YNiAu intermetallic [P2_1/c], (001) facet, d_slab = 13.7 Å | rVV10 | density of electronic states g(E) within roughly 0.2 eV on either side of the Fermi level 0.678 states/eV per atom
Sr3Rh8B6 [Fmmm], N substituting for B (5-fold site), 1 in 12 | DFT (r2SCAN) | length of lattice vector a 5.567 Å | unit-cell edge length b 9.994 Å | length of lattice vector c 17.02 Å | ⟨d⟩ from the doped site to its 5 NNs 2.160 Å | atomic volume change ΔΩ/Ω0 -0.287 %
Ti2TaNbCo12 intermetallic [P4/mmm], point defect Mo_Ti, substitution level 1/4 | DFT-PBEsol | length of lattice vector a 7.122 Å | length of lattice vector c 3.556 Å | ⟨d⟩ from the doped site to its 12 NNs 2.495 Å | atomic volume change ΔΩ/Ω0 0.123 %
Au4Cu4Sn intermetallic [I4/m] | PET-OMAD-S (machine-learned potential) (remark: doubtful: it relaxed to a cell whose proportions differ from the given one's by over 8%) | bulk modulus B0 128 GPa